According to r2SCAN meta-GGA, Zr₃CN₂ [C2/m] has a density of electronic states g(E) within roughly 0.4 eV on either side of the Fermi level of 0.268 states/eV per atom.

At the DFT (PBE) level, Ta₂NbN₃ [Imm2] (Imm2 order with 42% unlike pairs) shows a density of electronic states g(E) within roughly 0.4 eV on either side of the Fermi level of 0.076 states/eV per atom and an energy relative to the Imm2 ordering with 50% unlike pairs of -1.619 meV/atom.

According to r2SCAN+rVV10, Pb₃C₂Ge [Cm] has a density of electronic states g(E) within roughly 0.4 eV on either side of the Fermi level of 0.241 states/eV per atom.

At the r2SCAN meta-GGA level, Mo3P [I-42m] shows a density of electronic states g(E) within roughly 0.4 eV on either side of the Fermi level of 0.663 states/eV per atom.

At the DFT (PBEsol) level, WRu₃O₈ [C2/m] (-1.5% biaxial strain in the (010) plane) shows a density of electronic states g(E) within roughly 0.4 eV on either side of the Fermi level of 0.588 states/eV per atom, an E_strained − E_unstrained of 4.533 meV/atom and a mean in-plane stress σ_∥ (positive = tensile) of -2.961 GPa.

According to PBEsol+U, Te₂MoO₉ [P4/mmm] (on the lattice of W2MoO9) has a density of electronic states g(E) within roughly 0.4 eV on either side of the Fermi level of 0.182 states/eV per atom.

According to DFT-LDA, Pd2Se3S [Pc] (at 1 GPa) has a density of electronic states g(E) within roughly 0.4 eV on either side of the Fermi level of 0.311 states/eV per atom.

According to DFT-LDA, ZnSnSe2 [P4mm] has a density of electronic states g(E) within roughly 0.4 eV on either side of the Fermi level of 0.284 states/eV per atom.

At the optB88-vdW level, Ca₃P₂As₄Cl₄ [P3m1] (on the lattice of Pb3P2As4Cl4) (remark: doubtful) shows a density of electronic states g(E) within roughly 0.4 eV on either side of the Fermi level of 0.430 states/eV per atom.

According to WC, TlFeO₃ [R3̄c] has a density of electronic states g(E) within roughly 0.4 eV on either side of the Fermi level of 0.540 states/eV per atom, a degree of spin polarisation around E_F of -47.23 % and a largest on-site spin moment of 2.741 Bohr magnetons.

According to GFN1-xTB (tight binding), TaWMo₂Se₈ [P6̄m2] (-1.5% biaxial strain in the (11-20) plane) has a density of electronic states g(E) within roughly 0.4 eV on either side of the Fermi level of 0.283 states/eV per atom.

According to r2SCAN meta-GGA, Ta₅NbC₂N₄ [Cm] (+1.5% uniaxial strain along [001]) has a density of electronic states g(E) within roughly 0.4 eV on either side of the Fermi level of 0.214 states/eV per atom, an E_strained − E_unstrained of 3.347 meV/atom and a longitudinal stress in uniaxial tension (+) or compression (−) of 6.295 GPa.

According to WC, GaWN₂ [P6₃/mmc] has a density of electronic states g(E) within roughly 0.4 eV on either side of the Fermi level of 0.351 states/eV per atom.

According to RPBE+SOC, WMoAl₁₀ [P312] (at 16 GPa) has a density of electronic states g(E) within roughly 0.4 eV on either side of the Fermi level of 0.178 states/eV per atom.

At the DFT (PBE) level, HfMo₂N₃ [P6̄m2] (+3% biaxial strain in the (10-10) plane, other dimensions held) shows a density of electronic states g(E) within roughly 0.4 eV on either side of the Fermi level of 0.453 states/eV per atom, an E_strained − E_unstrained of 43.92 meV/atom and a mean in-plane stress σ_∥ (positive = tensile) of 20.56 GPa.

According to DFT (PBEsol), TaNb2Ru9 [P-3m1] (-0.8% biaxial strain in the (10-10) plane) has a density of electronic states g(E) within roughly 0.4 eV on either side of the Fermi level of 1.085 states/eV per atom, an E_strained − E_unstrained of 3.461 meV/atom and a mean in-plane stress σ_∥ (positive = tensile) of -4.675 GPa.

At the r2SCAN meta-GGA level, LiPdGaF₆ [P3̄1c] (+2% biaxial strain in the (0001) plane) shows a density of electronic states g(E) within roughly 0.4 eV on either side of the Fermi level of 0.566 states/eV per atom, an E_strained − E_unstrained of 2.845 meV/atom and a mean in-plane stress σ_∥ (positive = tensile) of 2.190 GPa.

At the SCAN level, PdAu [P4/nmm] (remark: doubtful: the average over energy may be far from the value at the Fermi level itself, and can even change the other way) shows a density of electronic states g(E) within roughly 0.4 eV on either side of the Fermi level of 0.739 states/eV per atom.

At the rev-vdW-DF2 level, VMo3Se8 [Imm2] shows a density of electronic states g(E) within roughly 0.4 eV on either side of the Fermi level of 0.364 states/eV per atom.

At the PBE+D3(BJ) level, Pt₂SSe₃ [P1] shows a density of electronic states g(E) within roughly 0.4 eV on either side of the Fermi level of 0.215 states/eV per atom and an E − E(Pm ordering) of 0.543 meV/atom.

At the LAK level, Sn [P4/nmm] (-1% uniaxial strain along [001]) shows a density of electronic states g(E) within roughly 0.4 eV on either side of the Fermi level of 0.576 states/eV per atom, a maximum phonon frequency at Γ (simulation cell) of 92.16 cm⁻¹ and a longitudinal stress in uniaxial tension (+) or compression (−) of -1.107 GPa.

According to DFT (PBE), ZrCo₆Ge₆ [P6/mmm] has a density of electronic states g(E) within roughly 0.4 eV on either side of the Fermi level of 0.769 states/eV per atom.

At the GFN1-xTB (tight binding) level, W₂MoReS₈ [P3m1] (remark: doubtful: it relaxed to a cell whose proportions differ from the given one's by over 8%) shows a density of electronic states g(E) within roughly 0.4 eV on either side of the Fermi level of 0.239 states/eV per atom, a modulus of rigidity (Hill average) of 23.25 GPa, an isotropic Young's modulus in the Voigt–Reuss–Hill (VRH) scheme of 61.61 GPa, a c11 of 154.5 GPa, a c12 of 64.09 GPa and a c13 of 13.80 GPa.

At the DFT-LDA level, MnSe₂ [Pa3̄] (+3% biaxial strain in the (001) plane) (remark: not the ground state) shows a density of electronic states g(E) within roughly 0.4 eV on either side of the Fermi level of 0.916 states/eV per atom, a degree of spin polarisation around E_F of -75.42 % and a largest on-site spin moment of 1.294 Bohr magnetons. When unstrained MnSe2 (pyrite, Pa-3) is measured, the ordered moment is 5 μB (for Mn).

At the DFT (PBE) level, Fe₂Co₂PtNi₇ [Pmm2] (+4.5% biaxial strain in the (001) plane) shows a density of electronic states g(E) within roughly 0.4 eV on either side of the Fermi level of 1.085 states/eV per atom, a degree of spin polarisation around E_F of -59.50 %, a largest on-site spin moment of 2.844 Bohr magnetons, an E_strained − E_unstrained of 25.51 meV/atom and a mean in-plane stress σ_∥ (positive = tensile) of 6.936 GPa.

At the DFT (PBE) level, CoPtNi₂Si₄ [P2₁/m] (-1.6% biaxial strain in the (001) plane) shows a density of electronic states g(E) within roughly 0.4 eV on either side of the Fermi level of 0.313 states/eV per atom, an E_strained − E_unstrained of 6.571 meV/atom and a mean in-plane stress σ_∥ (positive = tensile) of -5.168 GPa.

According to SCAN, PbSi₅Ge₆ [P3m1] has a density of electronic states g(E) within roughly 0.4 eV on either side of the Fermi level of 0.115 states/eV per atom.

At the rSCAN level, K₂Sr₈Si₃S₅ [Fmm2] (remark: doubtful: the average over energy may be far from the value at the Fermi level itself, and can even change the other way) shows a density of electronic states g(E) within roughly 0.4 eV on either side of the Fermi level of 0.467 states/eV per atom.

At the PBEsol+SOC level, Ge₉Si₂C₅ [Pm] (at 4 GPa) shows a density of electronic states g(E) within roughly 0.4 eV on either side of the Fermi level of 0.252 states/eV per atom.

At the r2SCAN meta-GGA level, Si₂CGe [P3m1] (+1% biaxial strain in the (0001) plane) shows a density of electronic states g(E) within roughly 0.4 eV on either side of the Fermi level of 0.194 states/eV per atom.

According to DFT (PBE), Ti₃NbSi₈ [Amm2] has a density of electronic states g(E) within roughly 0.4 eV on either side of the Fermi level of 0.346 states/eV per atom.

According to DFT-LDA, ScCu₂ [I4₁/amd] has a density of electronic states g(E) within roughly 0.4 eV on either side of the Fermi level of 0.686 states/eV per atom.